Simulation summary

chalcopyrite ZnSiP2, +0.8% uniaxial deformation along [100]
functional: PBEsol
min. optical phonon freq. at Γ (imag. as negative): 101.2 1/cm
isotropic average of the lattice thermal conductivity tensor at 300 K: 25.98 W/m·K
κL (⊥ c, 300 K): 25.31 W/m·K
c-axis component of the lattice thermal conductivity tensor at 300 K: 27.33 W/m·K
isotopically pure lattice thermal conductivity κ_pure at 300 K, averaged over x, y and z: 26.91 W/m·K

CdHg6Te7 (#160)
functional: BEEF-vdW
min. optical phonon freq. at Γ (imag. as negative): 11.85 1/cm

BaTaRuAs2 (#119)
functional: SevenNet-0 (machine-learned potential)
min. optical phonon freq. at Γ (imag. as negative): -53.26 1/cm

Ti3NbPd2 (#123)
functional: HSE06
min. optical phonon freq. at Γ (imag. as negative): 84.06 1/cm

CdFe2SiP (#107)
functional: r²SCAN
min. optical phonon freq. at Γ (imag. as negative): 112.4 1/cm

In5Al2P4As3 (#160), (0001) biaxial strain, ε∥ = +2.4%, ε⊥ = 0
functional: PET-OMAD-S+D3(BJ) (machine-learned potential)
min. optical phonon freq. at Γ (imag. as negative): 28.96 1/cm

MgCd2ZnSe4 (Pm)
functional: PET-MAD-S 1.6 (machine-learned potential)
min. optical phonon freq. at Γ (imag. as negative): 37.87 1/cm

LaLiBi2 (#129)
functional: r²SCAN
min. optical phonon freq. at Γ (imag. as negative): 42.46 1/cm

ordered Hf2In0.5Al0.5 (#187)
functional: MACE-MPA-0 (machine-learned potential)
min. optical phonon freq. at Γ (imag. as negative): 58.73 1/cm

Rh7Co (Fm-3m)
functional: r²SCAN
remark: not the ground state
min. optical phonon freq. at Γ (imag. as negative): 117.5 1/cm

HgSn4S5 (R-3m)
functional: PBEsol
remark: doubtful: differences from other cells or methods may come from unequal k-meshes, smearings or other settings
min. optical phonon freq. at Γ (imag. as negative): 38.14 1/cm

WInO4 (#14), -1.2% uniaxial deformation along [100]
functional: PBEsol
min. optical phonon freq. at Γ (imag. as negative): 82.17 1/cm

1T-SiTe2
functional: r2SCAN+rVV10
min. optical phonon freq. at Γ (imag. as negative): 82.60 1/cm

Y3CoAl3Sn2 (#189)
functional: MACE-MPA-0 (machine-learned potential)
min. optical phonon freq. at Γ (imag. as negative): 93.51 1/cm

Rb2LuBiS4 (#10), under 4 GPa pressure
functional: PET-OMat-S (machine-learned potential)
min. optical phonon freq. at Γ (imag. as negative): 55.52 1/cm

Cs2HgSiSe4 (#121)
functional: PET-OMat-S (machine-learned potential)
min. optical phonon freq. at Γ (imag. as negative): 23.39 1/cm